DFT results

Calculations on CaGe2P2 in C2/m, monoclinic with BEEF-vdW yield a theoretical band gap of 0.0 eV.
With HSE06, we obtain for the (101) surface of Ta5W4Al in P4/mmm (9.6 Å film) an electronic DOS in a window of about ±0.2 eV centered on the Fermi energy of 0.519 states/eV per atom.
Calculations on the (11-20) face of RbScTe2 in P6_3/mmc, hexagonal (6.4 Å thick film) with GAM yield an EA of 3.1 eV.
Calculations on a Ba-on-Cs substitution in AuBr6Cs2Cu in I4/mmm, tetragonal (1 out of 8) with r²SCAN+D3(BJ) yield a theoretical width of the largest electronic gap close to E_F of 1.441 eV and a theoretical energy gap between occupied and unoccupied states of 0.000 eV.